Within r²SCAN, of the electrons alone, at long wavelengths, TlScS2 (P63/mmc) is found to have a birefringence Δn of 0.151 and a RI of 2.834.
Experimentally, K2MgF4 (I4/mmm) has a refractive index of 1.379 (tetragonal, at 589 nm, in the basal plane). Within r²SCAN, of the electrons alone, at long wavelengths, tetragonal K₂MgF₄ (I4/mmm) is found to have a birefringence Δn of 0.002 and a RI of 1.405.
Within r²SCAN, of the electrons alone, at long wavelengths, tetragonal BeB₂Te₄ (I4̄) is found to have a birefringence Δn of 0.054 and a RI of 3.089.
In experiments on As2Se3 (P21/c), the refractive index is 2.966 (monoclinic, single crystal, at 632 nm, principal index n2, smaller of two listed). monoclinic As2Se3 (P21/c) was studied in r²SCAN, of the electrons alone, at long wavelengths, where its birefringence Δn equals 0.717 and its RI equals 3.011.
RaPb2F6 (P-3m1) was studied in HSE06, of the electrons alone, at long wavelengths, where its birefringence Δn equals 0.008 and its RI equals 1.649.
Within r²SCAN, of the electrons alone, at long wavelengths, Mo2Se3S (P-6m2) is found to have a birefringence Δn of 1.665 and a RI of 3.310.
monoclinic RbB₂F₇ (P2₁) was studied in r²SCAN, of the electrons alone, at long wavelengths, where its birefringence Δn equals 0.014 and its RI equals 1.341.
monoclinic TlAg₅CdSe₄ (Cm) was studied in r²SCAN, of the electrons alone, where its birefringence Δn equals 0.204 and its RI equals 3.389.
tetragonal LiBr₂ (I4/mmm) was studied in r²SCAN, of the electrons alone, at long wavelengths, where its birefringence Δn equals 0.482 and its RI equals 1.803.
Pb5Bi2O4F8 (P-1) was studied in r²SCAN, of the electrons alone, at long wavelengths, where its birefringence Δn equals 0.129 and its RI equals 1.984.
Within r²SCAN, of the electrons alone, at long wavelengths, tetragonal Rb₂KZn₂F₇ (I4/mmm) is found to have a birefringence Δn of 0.006 and a RI of 1.499.
As measured, PbI2 (P-3m1) has a refractive index of 2.7. PbI2 (Fd-3m) was studied in r²SCAN, of the electrons alone, where its birefringence Δn equals 0.000 and its RI equals 2.319.
Within r²SCAN, of the electrons alone, at long wavelengths, orthorhombic Cs₂AuP (Cmcm) is found to have a birefringence Δn of 0.570 and a RI of 2.548.
Within r²SCAN, of the electrons alone, at long wavelengths, Zr2Br3Cl3 (P-62m) is found to have a birefringence Δn of 2.506 and a RI of 2.916.
TlSbF4 (P21/m) was studied in HSE06, of the electrons alone, at long wavelengths, where its birefringence Δn equals 0.058 and its RI equals 1.611.
In experiments on GaS (P63/mmc), the refractive index is 2.715 (at 633 nm). Within r²SCAN, of the electrons alone, hexagonal gallium(II) sulfide is found to have a birefringence Δn of 0.325 and a RI of 2.421.
Within r²SCAN, of the electrons alone, at long wavelengths, monoclinic titanyl sulfate (Cc) is found to have a birefringence Δn of 0.230 and a RI of 1.912.
In experiments on Pb2MoO5 (C2/m), the refractive index is 2.18 (single crystal, at 633 nm). monoclinic dilead molybdate (C2/m) was studied in r²SCAN, of the electrons alone, at long wavelengths, where its birefringence Δn equals 0.129 and its RI equals 2.128.
monoclinic SrGeP₂Se₆ (P2₁) was studied in r²SCAN, of the electrons alone, at long wavelengths, where its birefringence Δn equals 0.154 and its RI equals 2.627.
Within r²SCAN, of the electrons alone, at long wavelengths, TlSbP2Se6 (P21) is found to have a birefringence Δn of 0.198 and a RI of 2.930.
monoclinic Bi₂Sn₂Se₅ (C2/m) was studied in r²SCAN, of the electrons alone, at long wavelengths, where its birefringence Δn equals 0.556 and its RI equals 4.513.
Within r²SCAN, of the electrons alone, at long wavelengths, LiNbRhGa (F-43m) is found to have a birefringence Δn of 0.000 and a RI of 4.830.
rhombohedral NaTlO (R3m) was studied in r²SCAN, of the electrons alone, at long wavelengths, where its birefringence Δn equals 0.448 and its RI equals 2.432.
As measured, Na3PO4 (P-421c) has a refractive index of 1.508 (at 589 nm, greatest principal value). Na3PO4 (I-42m) was studied in r²SCAN, of the electrons alone, at long wavelengths, where its birefringence Δn equals 0.009 and its RI equals 1.480.